First-principles data

HSE06 run on Ru2PtNiAl4 (P4/mmm, No. 123), Cu at the Ni position, 1 in 4 finished: electronic density of states near the Fermi level (within about 0.4 eV) = 0.192 states/eV per atom
r²SCAN run on TiNi5, (010)-oriented slab, about 10 Å thick, with Au for the outermost Ni finished: electronic density of states near the Fermi level (within about 0.2 eV) = 0.563 states/eV per atom
r2SCAN+SOC run on SrMg7Al5 (Cm, No. 8) finished: electronic density of states near the Fermi level (within about 0.4 eV) = 0.368 states/eV per atom
GGA-PBEsol run on CsRbHgTe (F-43m, No. 216), neutral Rb vacancy, 32-atom cell, from the pure elements finished: E_f = 2.09 eV